crystal & symmetry & system & functional & remark & result \\
\hline
LuNbO4 & P2_1 & - & PBEsol & doubtful & mh* (harmonic average over directions) 2.075 m0 \\
In2GaSb3 & Imm2 & (010) surface, d_slab = 6.8 Å & PBEsol & - & vacuum work function 4.53 eV \\